Computed values

## H-precovered 4H-SiC(0001) surface with bilayer steps, bare only where the reaction needs open sites, reaction SiH2Cl* + H* → SiH2* + HCl(g) (elimination from an adsorbed fragment; the group's Cl leaves with the other site's H, and its Si atom bonds to that site) at two neighbouring atoms of a step's edge (C-SiH2Cl and C-H), cell cross-section 2.62 nm² parallel to the surface
r2SCAN+rVV10 results
remark: the reference surface relaxed to a lower form; the saddle covers only part of the step
Cl-H distance at the transition state (a bond that the reaction forms): 1.33 Å
Si-C distance at the transition state (a bond that the reaction forms): 2.55 Å
Si-Cl distance at the transition state (a bond that the reaction breaks): 3.54 Å
C-H distance at the transition state (a bond that the reaction breaks): 2.08 Å
lower bound on the transition state's imaginary frequency: 140 cm-1